Calculated properties

formula	case	method	remark	Hf 4f core-level shift with respect to the mean binding energy in the a-HfO2 interior [eV]
amorphous HfO2/amorphous InGaZnO4 heterostructure	Hf atom (bonded to 5 O at 1.95 to 2.12 Å; 2.8 Å into the amorphous HfO2 from the interface) in a stack	r2SCAN ΔSCF on HSE06 geometries	atoms' shifts narrowly missed their lab check; one small model of the interface; the frozen core made Hf's shifts 21% too large in test molecules	-0.17